First-principles data

| crystal | space group | case | method | remark | result |
|---|---|---|---|---|---|
| (1 1 0) W4ZrO12 surface | I4/mmm, tetragonal | O termination above 2 W | r2SCAN meta-GGA | - | work function 3.18 eV |
| olivine-type Mg2SiSe4 | - | V_Se, 8d site (0.17, 0.52, 0.25) | HSE06 hybrid DFT | further charges may be stable | (+2/+1) level relative to the valence band maximum 0.99 eV; (+2/+1) level's depth below the conduction band minimum 2.07 eV; (+1/0) level relative to the valence band maximum 1.18 eV; (+1/0) level's depth below the conduction band minimum 1.88 eV |
| MgSb2O4 | P42/mbc | Te on Sb's site | HSE06 hybrid DFT | - | (+1/0) level relative to the valence band maximum 2.69 eV; (+1/0) level's depth below the conduction band minimum 0.73 eV; (0/−1) level relative to the valence band maximum 2.74 eV; (0/−1) level's depth below the conduction band minimum 0.69 eV; (−1/−3) level relative to the valence band maximum 3.34 eV; (−1/−3) level's depth below the conduction band minimum 0.08 eV |
| HfZrO4 (HZO) | Pc, monoclinic | Y_Hf–H_i complex, long-range-ordered alloy | HSE06 hybrid DFT | - | total magnetisation (charge state +1) 1 Bohr magnetons; total magnetisation (charge state 0) 0 Bohr magnetons; total magnetisation (charge state -2) 0 Bohr magnetons |
| corundum (aluminum oxide) | - | Ge_Al–N_O complex | HSE06 hybrid DFT | - | (+2/+1) level relative to the valence band maximum 0.81 eV; (+2/+1) level's depth below the conduction band minimum 7.29 eV; (+1/0) level relative to the valence band maximum 1.96 eV; (+1/0) level's depth below the conduction band minimum 6.14 eV; (0/−2) level relative to the valence band maximum 6.42 eV; (0/−2) level's depth below the conduction band minimum 1.68 eV |
| AlN (aluminum nitride) | - | C_N–Mg_Al complex | PBE0 | C_N–Mg_Al(+5) can rearrange into a lower defect; C_N–Mg_Al(+5) may not be converged; C_N–Mg_Al(+4) can rearrange into a lower defect; C_N–Mg_Al(+4) may not be converged | (+5/+4) level relative to the valence band maximum 0.39 eV |
| Cu3Sb4Tb3 | #220 | antisite Cu on the Tb sublattice, in the growth that favours it most | r2SCAN with HSE06 band edges | further charges may be stable | formation energy at the VBM for charge state 0 1.99 eV; formation energy at the VBM for charge state -1 2.00 eV; formation energy at the VBM for charge state -2 2.06 eV |
| MgGa2TeO6 | C2/c | (100) surface, ending in Ga over O, from the bulk band edges | HSE06 hybrid DFT | - | electron affinity χ 2.37 eV |
| As2Te2S | R-3m | (10-14) surface, ending in As over Te, from the bulk band edges | HSE06 hybrid DFT | - | electron affinity χ 4.20 eV |
| (1 1 2) Cu2Ba3O5 surface | Immm, orthorhombic | BaO termination above Cu, from the bulk band edges | HSE06 hybrid DFT | - | electron affinity χ 1.61 eV |
| (0 0 1) Zn2CuLa surface | Cmcm, orthorhombic | Zn termination above LaCu | r2SCAN meta-GGA | - | Zn surface-atom displacement along the outward normal, referenced to the slab center -0.27 angstrom |
| (10-11) Ga2Cr3V3 surface | R32, rhombohedral | a half layer of V termination above VCrGa | r2SCAN meta-GGA | - | surface energy γ 2.12 J/m² |